Computed values

DFT-LDA run on N3 Sc2 Y1(10-10) surface (P-3m1), d_slab = 11.3 Å (remark: doubtful: it includes the strain energy of another functional's geometry) finished: surface energy = 3.3 J m-2
GGA-PBE run on As1 Sr1(10-10) surface (P-62m), d_slab = 7.1 Å (remark: doubtful: it includes the strain energy of another functional's geometry) finished: surface energy = 0.9 J m-2
PET-MAD-S 1.6 (machine-learned potential) run on wurtzite indium monoantimonide(10-10) surface, d_slab = 4.0 Å finished: surface energy = 0.3 J m-2
MACE-MPA-0+D3(BJ) (machine-learned potential) run on RuNiSi2 (P21), (001) surface, 13.7 Å film finished: surface energy = 2.4 J m-2
PW91 run on Cd5 S4 Se1(11-20) surface (R3m), d_slab = 6.2 Å (remark: doubtful: it includes the strain energy of another functional's geometry) finished: surface energy = 0.4 J m-2
PET-MAD-S 1.6 (machine-learned potential) run on NaCl-type rubidium bromide(001) surface, d_slab = 17.0 Å finished: surface energy = 0.1 J m-2
r²SCAN run on Mg2Sn2As3 (R3m), (11-20) surface, 10.1 Å film (remark: doubtful: it includes the strain energy of another functional's geometry) finished: surface energy = 0.4 J m-2
GGA-PBEsol run on CuAuTe (Cmcm), (010) surface, 8.9 Å film finished: surface energy = 0.3 J m-2
PET-MAD-S 1.6+D3(BJ) (machine-learned potential) run on Al2 C1 S1(11-20) surface (R3m), d_slab = 3.4 Å finished: surface energy = 0.9 J m-2
DFT-LDA run on orthorhombic tungsten diphosphide(010) surface, d_slab = 11.1 Å (remark: doubtful: it includes the strain energy of another functional's geometry) finished: surface energy = 1.8 J m-2
GGA-PBEsol run on TaSiC2 (P63mc), (10-10) surface, 8.3 Å film finished: surface energy = 1.8 J m-2
SCAN run on Al4 As1 Ga1 P4(11-20) surface (R3m), d_slab = 5.8 Å (remark: doubtful: it includes the strain energy of another functional's geometry) finished: surface energy = 1.0 J m-2
GGA-PBE run on C1 Ge2 Si1(11-20) surface (P3m1), d_slab = 3.6 Å finished: surface energy = 0.5 J m-2
GGA-PBE run on aluminum orthotantalate(100) surface (C2/m), d_slab = 11.6 Å (remark: doubtful: it includes the strain energy of another functional's geometry) finished: surface energy = 1.4 J m-2
PET-MAD-S 1.6 (machine-learned potential) run on Ge1 N4 Si2(010) surface (P21/m), d_slab = 7.4 Å finished: surface energy = 2.7 J m-2
BLYP run on vacancy-ordered double perovskite cesium hexabromoplatinate(IV), (110) surface plane, d_slab = 3.8 Å (remark: doubtful: it includes the strain energy of another functional's geometry) finished: surface energy = 0.1 J m-2
PET-OMat-S (machine-learned potential) run on Au1 Ge2 Sb1 Te5(11-20) surface (P3m1), d_slab = 6.5 Å finished: surface energy = 0.3 J m-2
r²SCAN run on Mg1 O2 Zn1(010) surface (Cmmm), d_slab = 3.9 Å finished: surface energy = 3.6 J m-2
SevenNet-0 (machine-learned potential) run on GaBSb2 (R3m), (11-20) surface, 8.0 Å film finished: surface energy = 0.2 J m-2
GGA-PBEsol run on C1 N2 Zr3(001) surface (Immm), d_slab = 14.6 Å finished: surface energy = 2.7 J m-2
GGA-PBEsol run on As3 Ga1 In2(100) surface (I-4m2), d_slab = 8.4 Å finished: surface energy = 0.6 J m-2
r²SCAN+D3(BJ) run on Cd3 S2 Se1(100) surface (Imm2), d_slab = 4.2 Å (remark: doubtful: it includes the strain energy of another functional's geometry) finished: surface energy = 0.5 J m-2
SevenNet-l3i5 (machine-learned potential) run on Ag1 Cu1 O4(110) surface (Imma), d_slab = 4.1 Å finished: surface energy = 0.1 J m-2
GGA-PBEsol run on niobium(IV) sulfide(100) surface (P42/mnm), d_slab = 6.0 Å finished: surface energy = -0.1 J m-2
PBE+D3 run on stishovite (silicon(IV) oxide), (110) surface plane, d_slab = 8.9 Å (remark: doubtful: it includes the strain energy of another functional's geometry) finished: surface energy = 1.8 J m-2 [experimental value: SiO2 (phase not stated): mean surface energy 0.287 J/m² (surface free energy in vacuo)]
GGA-PBEsol run on indium metal(0001) surface (R-3m), d_slab = 14.2 Å (remark: doubtful: it includes the strain energy of another functional's geometry) finished: surface energy = 0.4 J m-2 [experimental value: In (I4/mmm): mean surface energy 0.63 J/m² (generally measured just below the melting point)]
DFT-LDA run on Fe2 Ga1 Pr1 Sb1(100) surface (I4mm), d_slab = 6.1 Å (remark: doubtful) finished: surface energy = 1.8 J m-2
GGA-PBEsol run on FeCo2Ni3 (P4mm), (110) surface, 6.9 Å film finished: surface energy = 2.8 J m-2
optB88-vdW run on eta-AuSn4 (Ccce), (001) surface, 9.8 Å film (remark: doubtful: it includes the strain energy of another functional's geometry) finished: surface energy = 0.5 J m-2
MACE-MPA-0+D3(BJ) (machine-learned potential) run on lead zirconate titanate 50/50(010) surface (Amm2), d_slab = 12.0 Å finished: surface energy = 1.0 J m-2
RPBE run on Hf1 O4 Zr1(001) surface (P2/c), d_slab = 7.9 Å (remark: doubtful: it includes the strain energy of another functional's geometry) finished: surface energy = 1.0 J m-2
rev-vdW-DF2 run on Ag1 Cd1 Li2(100) surface (F-43m), d_slab = 6.9 Å (remark: doubtful: it includes the strain energy of another functional's geometry) finished: surface energy = 0.9 J m-2